## NaMgBO3 (C2/c)
AMSET without the carriers' screening of phonons (r2SCAN's bands fitted to HSE06's, with spin-orbit coupling) results
Fröhlich scattering fraction for holes in the impurity-free crystal at 900 K: 99 %
p-type power factor anisotropy at 900 K (AMSET, best-axis peak over worst-axis value at the same doping): 17.7
doping-optimised p-type AMSET power factor along the most favourable axis at 900 K: 3.8 μW/(cm K²)
AMSET-predicted p-type electrical conductivity at a carrier density of 10¹⁹ cm⁻³ and T = 900 K: 1 S/cm
AMSET carrier mobility at a p-type doping level of 10¹⁹ cm⁻³ and T = 900 K: 1 cm²/(V s)

## Cu2SnBr6 (R-3)
AMSET without the carriers' screening of phonons (r2SCAN's bands fitted to HSE06's, with spin-orbit coupling) results
Fröhlich scattering fraction for holes in the impurity-free crystal at 900 K: 94 %
p-type power factor anisotropy at 900 K (AMSET, best-axis peak over worst-axis value at the same doping): 117.3
doping-optimised p-type AMSET power factor along the most favourable axis at 900 K: 8.3 μW/(cm K²)
AMSET-predicted p-type electrical conductivity at a carrier density of 10¹⁹ cm⁻³ and T = 900 K: 1 S/cm
AMSET carrier mobility at a p-type doping level of 10¹⁹ cm⁻³ and T = 900 K: 1 cm²/(V s)

## tetragonal Ba₃Sn₂ (P4₃2₁2)
AMSET without the carriers' screening of phonons (r2SCAN's bands fitted to HSE06's, with spin-orbit coupling) results
Fröhlich scattering fraction for holes in the impurity-free crystal at 900 K: 87 %
p-type power factor anisotropy at 900 K (AMSET, best-axis peak over worst-axis value at the same doping): 2.5
doping-optimised p-type AMSET power factor along the most favourable axis at 900 K: 6.5 μW/(cm K²)
AMSET-predicted p-type electrical conductivity at a carrier density of 10¹⁹ cm⁻³ and T = 900 K: 6 S/cm
AMSET carrier mobility at a p-type doping level of 10¹⁹ cm⁻³ and T = 900 K: 2 cm²/(V s)

## SnP2S6 (R3)
AMSET without the carriers' screening of phonons (r2SCAN's bands fitted to HSE06's, with spin-orbit coupling) results
Fröhlich scattering fraction for holes in the impurity-free crystal at 900 K: 95 %
p-type power factor anisotropy at 900 K (AMSET, best-axis peak over worst-axis value at the same doping): 8.0
doping-optimised p-type AMSET power factor along the most favourable axis at 900 K: 10.5 μW/(cm K²)
AMSET-predicted p-type electrical conductivity at a carrier density of 10¹⁹ cm⁻³ and T = 900 K: 2 S/cm
AMSET carrier mobility at a p-type doping level of 10¹⁹ cm⁻³ and T = 900 K: 2 cm²/(V s)